optB86b-vdW gives a 2D sheet of hexagonal TaSe$_{2}$ (P6$_{3}$/mmc) (2 layers) a N(E) within ~0.2 eV of E$_{F}$ of 0.801 states/eV per atom.